Calculated properties

Au_Pd (site 2 of 2) in Pd2P2O7 (palladium pyrophosphate) in C2/c (on 1 of 8 sublattice sites) was studied in hybrid DFT (HSE06), where its substitutional energy equals 1.6 eV.

Within DFT (PBEsol), Ge substituting for Al in AlVO4 in F-43m (1 in 8) is found to have a substitutional energy of 4.9 eV.

Within hybrid DFT (HSE06), Zn_Pd (site 3 of 3) in Pd5PtGeSi2 in Amm2 (on 1 of 20 sublattice sites) (remark: doubtful: it includes the strain energy of another functional's geometry) is found to have a substitutional energy of 0.8 eV.

Within DFT (r2SCAN), Mg_Ga (site 1 of 3) in AlGaAsSb in Cm (on 1 of 9 sublattice sites) (remark: doubtful) is found to have a substitutional energy of 0.0 eV.

Ca_Ba in Al3MnBa in Pm-3m (on 1 of 8 sublattice sites) was studied in r²SCAN+rVV10+SOC, where its substitutional energy equals 0.0 eV.

Within DFT (r2SCAN), Cu_Mn in Sn4MnMg in Fmmm (on 1 of 4 sublattice sites) (remark: doubtful) is found to have a substitutional energy of 0.6 eV.

Within PET-OMat-S (machine-learned potential), Pb_Mn in Fe2MnSi in Fm-3m (on 1 of 8 sublattice sites) is found to have a substitutional energy of 4.2 eV.

Au_Ni (12-fold site) in Ni12Zr in C2/m (on 1 of 24 sublattice sites) was studied in hybrid DFT (HSE06) (remark: doubtful: it includes the strain energy of another functional's geometry), where its substitutional energy equals 0.2 eV.

Within r²SCAN+SOC, Mg_Zn in ZnSr2Ba in C2/m (on 1 of 8 sublattice sites) (remark: doubtful: it includes the strain energy of another functional's geometry) is found to have a substitutional energy of 0.4 eV.

S substituting for O (site 3 of 3) in La2CrO6 in C2/c (1 in 24) was studied in DFT (r2SCAN), where its substitutional energy equals 3.5 eV.

Within PET-OMat-S (machine-learned potential), Ca_Mg in GaMgBa in P4/nmm (on 1 of 8 sublattice sites) is found to have a substitutional energy of 0.2 eV.

Within hybrid DFT (HSE06), Cu_Rh in RhNb3 in Pm-3n (on 1 of 8 sublattice sites) is found to have a substitutional energy of 2.1 eV.